Simulation summary

AlN (aluminum nitride), strontium substitutional on aluminum, charge +2, spin 3/2, about Cs symmetry, nucleus: Al with 4 N at 1.84 to 1.91 Å, 1.91 Å from the atom with the most spin, mean of 4 alike
functional: DD-PBE0 on HSE06 geometries
remark: the ground state is unsure; the sign means little, as η is near 1
quadrupole coupling eQVzz/h of ²⁷Al: -6.61 MHz

alpha-aluminum oxide in R-3c, chlorine substitutional on oxygen neighboring a lanthanum substitutional on aluminum, charge 0, spin 1/2, about C1 symmetry, nucleus: Al with 5 O at 1.79 to 1.95 Å and 1 Cl at 2.25 Å, 3.4 Å from the atom with the most spin
functional: DD-PBE0 on HSE06 geometries
remark: this charge is never the stable one; the sign means little, as η is near 1
quadrupole coupling eQVzz/h of ²⁷Al: -3.53 MHz